First-principles data

polar Pca2_1 Hf0.5Zr0.5O2(001) slab between the Ti faces of two TiN(111) electrodes shorted together, 8 cation layers, ordered alloy, rock-salt TiN pseudomorphic to the film, abrupt, single domain, P = 0 for cubic fluorite, electrode metal of the first plane at the top interface substituted by W, P pointing at the top interface by PBEsol on r²SCAN+rVV10 geometries (remark: not checked against measurements; the reference film became distorted at an interface) → shift of the top interface's electron barrier from the unmodified interface's 1.06 eV
gas-phase ion-pair formation e⁻ + MnCp2 → MnCp⁺ + Cp⁻ + e⁻ by CCSD(T)//ωB97X-D3(BJ) (remark: not checked against measurements; some of this molecule's thresholds have a large triples correction; a ground state's spin is unsure) → thermochemical threshold energy at 0 K 8.03 eV
reaction Ru(acac)2(CO)2* → Ru(CH3C(O)CC(CH3)O)(acac)(CO)2* + H* on Al-terminated RuAl(100) precovered with 2.5 CH3 per nm², 1.61 nm² cell, acac: acetylacetonate by harmonic transition-state theory on rev-vdW-DF2 (remark: this method missed its lab check on clean surfaces' barriers; the barrier may be far too high, as the path may not begin at the reactant's lowest pose; may be too fast, as any rise to the separated fragments isn't counted) → log10 of the forward rate constant in s⁻¹ (200 °C) -1.2, log10 of the forward rate constant in s⁻¹ (300 °C) 1.3, log10 of the forward rate constant in s⁻¹ (400 °C) 3.0
bare tetragonal SrTiO3(001), SrO-ended, ordered monolayer of the sulfonic acid C8H18O3S (R-SO3H → RSO3* + H*, R = octyl, H* on a surface anion) by r²SCAN+rVV10 on rev-vdW-DF2 geometries (remark: not checked against measurements; a small difference, which magnifies errors) → reaction energy per added molecule (on going from 2.20 to 3.30 per nm², negative if favourable) -3.4 eV, reaction energy per added molecule (on going from 3.30 to 4.95 per nm², negative if favourable) -2.7 eV
zincite (ZnO), Ba(Zn) center, neutral defect, directionally averaged by r²SCAN + T-matrix and Boltzmann transport (remark: this method missed its lab check; may not be converged in the phonon mesh) → lattice thermal conductivity at 300 K (1e17 defects/cm³) 47.9 W/(m K), lattice thermal conductivity at 300 K (1e18 defects/cm³) 46.7 W/(m K), lattice thermal conductivity at 300 K (1e19 defects/cm³) 40.4 W/(m K), lattice thermal conductivity at 300 K (1e20 defects/cm³) 25.5 W/(m K), lattice thermal conductivity at 300 K (1e21 defects/cm³) 9.47 W/(m K)
monoclinic P21/c HfO2 co-doped with Ca (3.12%) and W (3.12%) on the cation sublattice, fully relaxed Hf30CaWO64 supercell, one special quasi-random structure by r²SCAN+rVV10 → monoclinic angle 99.2 degrees, volume per cation site 34.27 Å³
the gas-phase protolysis Hf(OH)3F + H2O → Hf(OH)4 + HF by ωB97M-V//ωB97X-D3(BJ) → Eckart tunneling factor at the highest transition state (100 °C) 1, Eckart tunneling factor at the highest transition state (200 °C) 1, Eckart tunneling factor at the highest transition state (300 °C) 1, Eckart tunneling factor at the highest transition state (400 °C) 1
bare Ta(110) surface, C atom (bonded to H and 2 C, and to 2 Ta of the surface) of intact adsorbed hexafluoroacetylacetone (enol), areal coverage of 0.81 per square nanometer by r²SCAN ΔSCF on r²SCAN+rVV10 geometries (remark: not checked against measurements) → core-level C 1s binding-energy shift (relative to C bonded to H and 2 C in gaseous Hhfac, after adding the adsorbate-free surface's work function) -2.48 eV, initial-state part of the C 1s shift (relative to C bonded to H and 2 C in gaseous Hhfac, after adding the adsorbate-free surface's work function) 0.49 eV, final-state (screening) part of the C 1s shift (relative to C bonded to H and 2 C in gaseous Hhfac, after adding the adsorbate-free surface's work function) -2.97 eV
rhombohedral LaAlO3 [R-3c], Sc on Al's site, net spin 1 μB at charge +1 and 0 μB at charge 0 by HISS (remark: this method missed its lab check) → transition level above valence band (+1/0) 0.47 eV, transition level below conduction band (+1/0) 5.69 eV
Ga2O3 with an amorphous structure, O atom (bonded to 3 Ga at 1.82 to 2.00 Å), no defects, quench #5 by DFT-r2SCAN (remark: such values missed their lab check; a learned potential made the glass) → quadrupole coupling C_Q of ¹⁷O 5.98 MHz, field-gradient asymmetry η 0.60
gas-phase dissociative ionization e⁻ + CoCp(CO)(NMe3) → Co(CO)(NMe3) + Cp⁺ + 2 e⁻ by ωB97M-V//ωB97X-D3(BJ) (remark: not checked against measurements; a ground state's spin is unsure) → thermochemical threshold energy at 0 K 11.28 eV
hydrogen interstitial (H_i) in amorphous In-Sn oxide with In:Sn = 9:1, Δμ = 0 relative to ½H2, EF = CBM, sample 1 with 153 atoms by HISS (remark: a learned potential made the glass; not checked against measurements; includes a lasting rearrangement of the glass) → formation energy at the most stable site (charge -1, as a hydroxyl beside two trapped electrons) 0.35 eV
amorphous multicomponent oxide with In, Ga and Zn cations in a mole ratio of 3:2:1, In atom (bonded to 6 O and 1 H; to 6 O without the defect; 2.43 Å from the defect) at an O vacancy holding two H (charge 0; as two H on metals; the missing O was bonded to 2 In and 1 Ga; nearest metals Ga at 2.0 Å, In at 2.0 Å, In at 2.2 Å, Ga at 3.2 Å and Ga at 3.4 Å) by DFT-r2SCAN (remark: not checked against measurements; a learned potential made the glass; with the core hole its sign may differ) → initial-state In 1s binding-energy shift (relative to its element's mean in the defect-free film) -0.15 eV, initial-state In 1s binding-energy shift (relative to the same atom without the defect) -0.03 eV
amorphous-phase Y2Si2O7, one Ne atom by transition-state theory on rev-vdW-DF2 on r²SCAN+rVV10 geometries (remark: not checked against measurements; a learned potential made the glass; uncertain by an order of magnitude or more; a real film may be far more permeable) → log10 of the permeability in mol/(m s Pa) (dilute gas, 25 °C, median over 5 cells) -50.2, log10 of the permeability in mol/(m s Pa) (dilute gas, 200 °C, median over 5 cells) -36.7, log10 of the permeability in mol/(m s Pa) (dilute gas, 400 °C, median over 5 cells) -29.9, log10 of the permeability in mol/(m s Pa) (dilute gas, 900 °C, median over 5 cells) -23.0
cleavage of H2O* into OH* and H* on the (10-15) face of ruthenium predosed with 1.2 chd per square nanometre, 1.69 nm² cell, chd: 1,3-cyclohexadiene by r²SCAN+rVV10//rev-vdW-DF2 (remark: not checked against measurements) → reaction energy (each species adsorbed separately) -0.94 eV
a-HfO2/a-InGaZnO4 stack, In atom (bonded to 3 O at 2.11 to 2.25 Å and 1 Ga at 2.64 Å; 3.3 Å from the defect's centre; 6.2 Å into the amorphous InGaZnO4 from the other interface) at an O vacancy with added 2 H (charge +2; 5.1 Å into the amorphous InGaZnO4 from the interface) in a stack by DFT-HSE06 (remark: one small model of the interface; includes a wider rearrangement of the stack; the passivant doesn't stay bonded at the defect) → intrinsic-atomic-orbital (IAO) charge of In (ground state) 0.88 e